Calculated properties

| compound | symmetry | system | method | remark | surface energy per unit area [J/m²] |
|---|---|---|---|---|---|
| CoSb2-type RhP2 | - | (100)-oriented surface, 15.8 Å thick | SCAN+rVV10 | doubtful: it includes the strain energy of another functional's geometry | 1.41 |
| V5Cr4Ni | P4/mmm | (110) surface, 4.1 Å film | HSE06 | doubtful: it includes the strain energy of another functional's geometry | 3.06 |